{"compound": "Rh(111) surface reaction cyclo[CH2CH2CH2CHCH2CH2CHCH]* → 1,5-cyclooctadiene* + H*", "system": "cod: 1,5-cyclooctadiene", "method": "r²SCAN+rVV10//rev-vdW-DF2", "remark": "the same calculation in rev-vdW-DF2 missed its lab check; the slab's lower magnetic state isn't used", "energy barrier for the surface reaction from the adsorbed initial state [eV]": 0.42}
{"compound": "elementary step CH2C(O)O* + * → CHC(O)O* + H* on Mo(321)", "method": "RPBE//rev-vdW-DF2", "energy barrier for the surface reaction from the adsorbed initial state [eV]": 0.62}
{"compound": "ligand-dissociation step Ru(cyclo[CH2CHCHCHCHCH])(CO)3* ⟶ Ru(CO)3* + cyclo[CH2CHCHCHCHCH]* at the Ru(0001) surface", "method": "r²SCAN+rVV10//rev-vdW-DF2", "remark": "the same calculation in rev-vdW-DF2 missed its lab check; the saddle is mainly another motion than the bond's breaking", "energy barrier for the surface reaction from the adsorbed initial state [eV]": 0.16}
{"compound": "splitting of adsorbed MoO2 into adsorbed MoO and one O adatom on the Si-terminated (112) face of tetragonal MoSi2 precovered with oxygen at an areal density of 12.1 atoms/nm²", "system": "simulation cell of 1.24 nm² in the surface plane", "method": "rev-vdW-DF2", "remark": "this method missed its lab check on clean surfaces' barriers; the surface itself rearranges; the layer rearranges into a higher form than its reference, and a lower one may exist; the layer has a lower arrangement that the search missed; may include a further rebuilding of the surface", "energy barrier for the surface reaction from the adsorbed initial state [eV]": 1.15}
{"compound": "bond cleavage in CH3CCH2* yielding CH2CCH2* and H* on the Mo/N-terminated (001) facet of β-phase Mo2N", "method": "r²SCAN+rVV10//rev-vdW-DF2", "remark": "the same calculation in rev-vdW-DF2 missed its lab check", "energy barrier for the surface reaction from the adsorbed initial state [eV]": 0.27}
{"compound": "H2O* dissociation into OH* and H* on the Si-terminated C49-TiSi2(021) surface (a < c < b)", "method": "r²SCAN+rVV10//rev-vdW-DF2", "remark": "the same calculation in rev-vdW-DF2 missed its lab check; the surface itself rearranges", "energy barrier for the surface reaction from the adsorbed initial state [eV]": 0.15, "transition-state energy relative to the gas-phase reactant [eV]": -0.31}
{"compound": "CHNH dissociation into CH and NH on the Si-terminated (011) surface of IrSi (lattice axes b < a < c)", "method": "RPBE//rev-vdW-DF2", "energy barrier for the surface reaction from the adsorbed initial state [eV]": 1.80}
{"compound": "reaction SiI2CH2CHCH2* → CH2CHCH2* + SiI2* on Si-terminated MnP-type RhSi(011) (axes b < a < c)", "method": "rev-vdW-DF2", "remark": "this method missed its lab check; the barrier may be far too high, as the path may not begin at the reactant's lowest pose", "energy barrier for the surface reaction from the adsorbed initial state [eV]": 0.59}